DFT results

According to r2SCAN+rVV10, the reaction MoO2Cl2 → MoO2Cl* + Cl* at a full inhibitor layer of 2,2,6,6-tetramethyl-3,5-heptanedione (enol) (bound by Hthd → C11H19O2* + ½ H2; 1.7 per nm²) on bare TiN(100) surface (1.78 nm² cell) (remark: its electronic state is in doubt) has a qB(reacting Ti, TS) from Bader charge analysis of 1.78 e, a qB(reacting Mo, TS) from Bader charge analysis of 1.67 e and a qB(reacting Cl, TS) from Bader charge analysis of -0.68 e.